DFT results

- a-SiO2 with a low mass density, one CO2 molecule, at one cell's bottleneck, in a ring of 9 Si and 9 O atoms, centred 2.81 Å from the nearest atom of the undisturbed glass, closest contact O to O 2.72 Å: r²SCAN on r²SCAN+rVV10 geometries (remark: not checked against measurements; the glass is a bond-switching model) permeation barrier (highest point on the lowest-barrier path through the glass, relative to the free gas) -0.01 eV, diffusion activation energy ED (maximum along the most favourable pathway through the glass, measured from the most stable site) 0.22 eV